GGA-PBE run on Ag3Cu3Sn2 in Pmm2, In substituting for Sn (site 2 of 2), 12.5% In (remark: doubtful: this method may have relaxed the cell to another structure than the given one) finished: DOS within ~0.4 eV of EF = 0.278 states/eV per atom
RPBE run on B2 YRh in Pm-3m, Rh_Y^0, supercell of 32 atoms finished: DOS within ~0.4 eV of EF = 0.531 states/eV per atom
vdW-DF-cx run on CdI2-type titanium ditelluride, Vac_Te^0, supercell of 27 atoms finished: DOS within ~0.4 eV of EF = 0.639 states/eV per atom
GGA-PBE run on rock-salt GaAs in Fm-3m (remark: doubtful) finished: DOS within ~0.4 eV of EF = 0.485 states/eV per atom
GGA-PBEsol run on Hf3Ta5C5 in Cm finished: DOS within ~0.4 eV of EF = 0.399 states/eV per atom, mixing energy relative to Hf8C5 and Ta8C5 in the R-3m structure = -21.34 meV per atom
WC run on Ti2Mo2CN in I-4m2 finished: DOS within ~0.4 eV of EF = 0.698 states/eV per atom
r2SCAN meta-GGA run on MnFeNi6 in Fm-3m, Zn_Ni, 1-in-24 replacement finished: DOS within ~0.4 eV of EF = 0.531 states/eV per atom, spin polarization ratio near the Fermi energy = -41.29 %, total spin moment per cell = 42.49 μ_B, largest single-site spin moment (m_max) = 3.526 μ_B
revPBE run on MoCoNiSi3 in R3m (remark: doubtful: the average over energy may be far from the value at the Fermi level itself, and can even change the other way) finished: DOS within ~0.4 eV of EF = 0.533 states/eV per atom
LDA (VWN) run on LiMg2Pt in R-3m, with +2% equibiaxial strain applied parallel to (111) finished: DOS within ~0.4 eV of EF = 0.355 states/eV per atom
GGA-PBEsol run on niobium monoxide (NbO) in Pm-3m finished: DOS within ~0.4 eV of EF = 0.394 states/eV per atom
r²SCAN+rVV10 run on TaPtSe4 in P-3m1, neutral Se-on-Pt antisite, 24-atom cell finished: DOS within ~0.4 eV of EF = 0.314 states/eV per atom
GGA-PBE run on L12 TiPd3 in Pm-3m, O_i^0, supercell of 32 atoms finished: DOS within ~0.4 eV of EF = 0.377 states/eV per atom
GGA-PBEsol run on linnaeite (tricobalt tetrasulfide), Te_S, dopant: Te, 6.25% finished: DOS within ~0.4 eV of EF = 0.614 states/eV per atom
GGA-PBE run on Hf4C3N in Pm-3m, Se substituting for C, 1 in 12 finished: DOS within ~0.4 eV of EF = 0.190 states/eV per atom
DFT-LDA run on Ti2CuAl3 in Cm, Zn_Al (next to 4 Al, 2 Cu and 6 Ti), dopant: Zn, 16.7% finished: DOS within ~0.4 eV of EF = 0.787 states/eV per atom
r²SCAN+D3(BJ) run on Ta2SSe3 in P3m1, Br substituting for Se (site 3 of 3), 1 in 12 finished: DOS within ~0.4 eV of EF = 0.508 states/eV per atom